ZnPo [Fm-3m] by DFT-r2SCAN => longitudinal speed of sound in a polycrystal 3.055 km/s, transverse speed of sound in a polycrystal 1.558 km/s, elastic Debye temperature 175.8 K
Be4FePb [F-43m] by PET-OMat-S (machine-learned potential) => longitudinal speed of sound in a polycrystal 5.420 km/s, transverse speed of sound in a polycrystal 2.968 km/s, elastic Debye temperature 446.6 K
germanium diphosphide [#205] by SevenNet-0 (machine-learned potential) => longitudinal speed of sound in a polycrystal 5.237 km/s, transverse speed of sound in a polycrystal 2.630 km/s, elastic Debye temperature 334.5 K
Cu$_{2}$Nb [#227] by PET-OMat-S (machine-learned potential) => longitudinal speed of sound in a polycrystal 5.265 km/s, transverse speed of sound in a polycrystal 2.703 km/s, elastic Debye temperature 374.8 K
Ti$_{3}$Ta$_{5}$ [#229] by PET-OMat-S (machine-learned potential) => longitudinal speed of sound in a polycrystal 3.797 km/s, transverse speed of sound in a polycrystal 1.332 km/s, elastic Debye temperature 172.8 K
Cu4N [Pm-3m], on the lattice of Co4N by DFT-PBEsol => longitudinal speed of sound in a polycrystal 6.570 km/s, transverse speed of sound in a polycrystal 3.098 km/s, elastic Debye temperature 483.7 K
Ba$_{3}$SiO [#221] by DFT (LDA) => longitudinal speed of sound in a polycrystal 4.087 km/s, transverse speed of sound in a polycrystal 2.358 km/s, elastic Debye temperature 253.7 K
IrSb [Fm-3m] by DFT-PBEsol => longitudinal speed of sound in a polycrystal 4.090 km/s, transverse speed of sound in a polycrystal 1.790 km/s, elastic Debye temperature 223.8 K
columbium carbide [#225], cell parameters taken from HfC by MACE-MPA-0 (machine-learned potential) => longitudinal speed of sound in a polycrystal 7.295 km/s, transverse speed of sound in a polycrystal 4.348 km/s, elastic Debye temperature 616.3 K; vs expt.: unstrained NbC (NaCl type, Fm-3m): Debye temperature = 761 K (calorimetric)
ReNa$_{3}$H$_{6}$ [#225] by PET-OMat-S (machine-learned potential) => longitudinal speed of sound in a polycrystal 3.926 km/s, transverse speed of sound in a polycrystal 1.821 km/s, elastic Debye temperature 266.3 K
cubic perovskite barium metasilicate by rigid-ion Morse (force field) => longitudinal speed of sound in a polycrystal 6.946 km/s, transverse speed of sound in a polycrystal 3.508 km/s, elastic Debye temperature 521.1 K
Zn6TiO8 [Fm-3m] by rigid-ion Morse (force field) => longitudinal speed of sound in a polycrystal 6.548 km/s, transverse speed of sound in a polycrystal 3.740 km/s, elastic Debye temperature 576.4 K